Computed values

Crystal  Case  Functional  Remark  Product-complex free energy at 25 °C, referenced to the free reactants [kJ/mol]
Si-Si bond cleavage at SiH(OH)-SiH2 in the ring SiH(OH)(SiH2)5 by OH⁻ in aqueous solution (a-Si cluster model)  explicit solvation by 3 further H2O, 1 mol dm⁻³ etchant, by an associative mechanism  ωB97M-V/SMD//B3LYP-D4  this method missed its lab check  -100.8
cleavage of the Ga–N bond by aqueous HF2⁻ in the Ga(OH)2(H2O)-NHGa(OH)2(H2O) cluster model of GaN  3 additional explicit water molecules, 1 M etchant, pathway in which the metal first binds the incoming group  PBE0-D3(BJ)/SMD//B3LYP-D4  this method missed its lab check; includes the metal's uptake of water; the metal may hold too few waters; forms with a further bridge, which can be much lower, were left out  -49.8